Simulation summary

compound; case; method; remark; result
reaction Mo(CH2CHCH2)Cp(CO)* → Mo(CH2CHCH2)(Cp)* + CO* on Mo(111); -; optB88-vdW//rev-vdW-DF2; the same calculation in rev-vdW-DF2 missed its lab check; forward barrier Ea,fwd, referenced to the adsorbed reactant 0.01 eV
the reaction Co(tmeda)* → Co* + tmeda* on Si-terminated CoSi2(111); tmeda: tetramethylethylenediamine; RPBE//rev-vdW-DF2; -; forward barrier Ea,fwd, referenced to the adsorbed reactant 0.51 eV
reaction Al(N(CH3)2)2(Me-amd)* → Al(N(CH3)2)2* + Me-amd* on Al-terminated RuAl(100); Me-amd: N,N'-dimethylacetamidinate; RPBE//rev-vdW-DF2; the saddle is mainly another motion than the bond's breaking; "forward barrier Ea,fwd, referenced to the adsorbed reactant 0.60 eV; energy of the activated complex relative to the reactant in the gas phase -0.06 eV"
the reaction Ru(tmm)* → Ru* + tmm* on Ru(0001); tmm: trimethylenemethane; RPBE//rev-vdW-DF2; -; forward barrier Ea,fwd, referenced to the adsorbed reactant 0.38 eV
reaction Mo((CH3)3CN)(N(CH3)2)* → Mo(N(CH3)2)* + (CH3)3CN* on Si-terminated hexagonal MoSi2(10-11); -; r²SCAN+rVV10//rev-vdW-DF2; "the same calculation in rev-vdW-DF2 missed its lab check; the saddle has no imaginary mode on a rigid slab"; forward barrier Ea,fwd, referenced to the adsorbed reactant 0.40 eV
decomposition of adsorbed BC to B and C adatoms on the Si-terminated (10-12) face of TaSi2; -; r²SCAN+rVV10//rev-vdW-DF2; the same calculation in rev-vdW-DF2 missed its lab check; forward barrier Ea,fwd, referenced to the adsorbed reactant 1.66 eV
dissociation of Al(Me-amd)I2* to Al(Me-amd)I* and I* on Al/Ni-terminated NiAl(110); Me-amd: N,N'-dimethylacetamidinate; r²SCAN+rVV10//rev-vdW-DF2; "the same calculation in rev-vdW-DF2 missed its lab check; an earlier saddle may be higher; the top lies below the separated reactants or products"; "forward barrier Ea,fwd, referenced to the adsorbed reactant -0.17 eV; energy of the activated complex relative to the reactant in the gas phase -2.07 eV"
Mo(NH2)Cl* decomposition to Mo(NH)Cl* + H* over Mo/N-terminated β-Mo2N(001); -; rev-vdW-DF2; "this method missed its lab check; the program warned about an electronic state"; forward barrier Ea,fwd, referenced to the adsorbed reactant 1.13 eV
Ta(NH3)F2* dissociation to Ta(NH3)F* + F* over ε-TaN(10-11) with N termination; -; RPBE//rev-vdW-DF2; -; forward barrier Ea,fwd, referenced to the adsorbed reactant 0.84 eV
Cl atom transfer from adsorbed TaCl3 to the Al-terminated Al3Ta(110) surface, leaving TaCl2*; -; rev-vdW-DF2; this method missed its lab check; "forward barrier Ea,fwd, referenced to the adsorbed reactant 0.36 eV; energy of the activated complex relative to the reactant in the gas phase -3.60 eV"
CH3NHCH(ads) → CH3NHC(ads) + H(ads) on the Co(0001) surface; -; r²SCAN+rVV10//rev-vdW-DF2; the same calculation in rev-vdW-DF2 missed its lab check; forward barrier Ea,fwd, referenced to the adsorbed reactant 0.26 eV
CCHCC(a) → CHC(a) + C2(a) on the tungsten (110) surface; -; optB88-vdW//rev-vdW-DF2; the same calculation in rev-vdW-DF2 missed its lab check; forward barrier Ea,fwd, referenced to the adsorbed reactant 0.31 eV
splitting of CH3NCH* into CH3N* + CH* on the mixed aluminum/scandium-terminated Al3Sc(111) surface; -; optB88-vdW//rev-vdW-DF2; the same calculation in rev-vdW-DF2 missed its lab check; forward barrier Ea,fwd, referenced to the adsorbed reactant 0.73 eV
RhCl(PF3)(ads) → Rh(PF3)(ads) + Cl(ads) on the Rh(211) surface; -; optB88-vdW//rev-vdW-DF2; the same calculation in rev-vdW-DF2 missed its lab check; forward barrier Ea,fwd, referenced to the adsorbed reactant 0.01 eV
O atom transfer from adsorbed HCHO to the Si-terminated Mo3Si(110) surface, leaving CH2*; -; optB88-vdW//rev-vdW-DF2; the same calculation in rev-vdW-DF2 missed its lab check; "forward barrier Ea,fwd, referenced to the adsorbed reactant 0.60 eV; energy of the activated complex relative to the reactant in the gas phase -0.71 eV"
the reaction Ti(cyclo[CCHCHCHCHCH])(C6H6)* → Ti(C6H6)* + cyclo[CCHCHCHCHCH]* on Si-terminated C54-TiSi2(111); -; optB88-vdW//rev-vdW-DF2; "the same calculation in rev-vdW-DF2 missed its lab check; the saddle has no imaginary mode on a rigid slab"; forward barrier Ea,fwd, referenced to the adsorbed reactant 0.28 eV
the reaction BN(C(CH3)(NCH3))(CH3)* → Me-amd* + B* on Cu(111); Me-amd: N,N'-dimethylacetamidinate; RPBE//rev-vdW-DF2; -; forward barrier Ea,fwd, referenced to the adsorbed reactant 2.42 eV
CH2NCH(ads) → CHNCH(ads) + H(ads) on the Ir(111) surface; -; rev-vdW-DF2; this method missed its lab check; forward barrier Ea,fwd, referenced to the adsorbed reactant 0.83 eV
the reaction Co(CO)3(NO)* → Co(CO)2(NO)* + CO* on Al/Co-terminated CoAl(110); -; RPBE//rev-vdW-DF2; -; "forward barrier Ea,fwd, referenced to the adsorbed reactant 0.00 eV; energy of the activated complex relative to the reactant in the gas phase -1.10 eV"
decomposition of chemisorbed or physisorbed SiH2F to surface-bound SiHF and H on Co/Si-terminated CoSi(100); -; optB88-vdW//rev-vdW-DF2; the same calculation in rev-vdW-DF2 missed its lab check; forward barrier Ea,fwd, referenced to the adsorbed reactant 0.33 eV
dissociation of adsorbed SiH3 into adsorbed SiH2 and an adsorbed H atom on Si-terminated MnP-type RhSi(011) (axes b < a < c); -; RPBE//rev-vdW-DF2; -; forward barrier Ea,fwd, referenced to the adsorbed reactant 0.20 eV
SiI2OCH(CH2N(CH3)2)(CH3)_ad → dmap_ad + SiI2_ad at the (111) surface of NiSi2 (Si-terminated); dmap: 1-dimethylamino-2-propoxide; r²SCAN+rVV10//rev-vdW-DF2; "the same calculation in rev-vdW-DF2 missed its lab check; the saddle has no imaginary mode on a rigid slab; a reactant or product has no intact minimum"; forward barrier Ea,fwd, referenced to the adsorbed reactant 0.74 eV
decomposition of chemisorbed or physisorbed TiCl2 to surface-bound TiCl and Cl on N/Ti-terminated TiN(100); -; optB88-vdW//rev-vdW-DF2; "the same calculation in rev-vdW-DF2 missed its lab check; the saddle has no imaginary mode on a rigid slab"; forward barrier Ea,fwd, referenced to the adsorbed reactant 1.61 eV
loss of one H atom from adsorbed CH3NH to the surface, forming CH2NH* and H*, on Si-terminated WSi2(112) in the tetragonal phase; -; r²SCAN+rVV10//rev-vdW-DF2; the same calculation in rev-vdW-DF2 missed its lab check; forward barrier Ea,fwd, referenced to the adsorbed reactant 1.28 eV